Simulation summary

[r²SCAN] Ga3LaMg (#119): (ρλ)_max (worst transport axis) = 23.0 ×10⁻¹⁶ Ω m²
[r²SCAN] LaTiPO (P4/nmm): intensity reflection coefficient at 450 nm = 26 %, intensity reflection coefficient at 550 nm = 22 %, intensity reflection coefficient at 633 nm = 19 %, intensity reflection coefficient at 650 nm = 20 %
[r2SCAN+rVV10] BaPb2(BO3)2 (P-3): number of electrons in occupied 5p states per Ba atom = 5.9, centre of gravity of the occupied Ba 5p states with respect to the top of the valence band = -10.16 eV, number of electrons in occupied 6s states per Pb atom = 1.7, centre of gravity of the occupied Pb 6s states with respect to the top of the valence band = -5.50 eV, number of electrons in occupied 6p states per Pb atom = 1.2, centre of gravity of the occupied Pb 6p states with respect to the top of the valence band = -2.64 eV
[r²SCAN] IrSn6Sr2 (#38): mean atomic volume = 29 Å^3/atom